Calculated properties

Task: estimate the r2SCAN+rVV10 result for the reaction Na-O + NH3 → Na-NH2 + H-O of one molecule with one Na-O bond in Na2Si2O5 (amorphous) (at one 2.27 Å bond picked for a low transition state, with the attacked Na bonded to 4 O, and the leaving O to 1 Si and 3 Na at angles of 88°, 120° and 139° to the bond, with the molecule beside it, before it reacts) (remark: a learned potential made the glass; other bonds change too).
Answer: distance between the attacked Na and the leaving O 3.62 Å, d(Na–N) between the attacked atom and the N from the molecule 2.42 Å, distance between the attacking molecule's nitrogen and the transferring hydrogen 1.04 Å and O(leaving)–H(transferred) distance 1.79 Å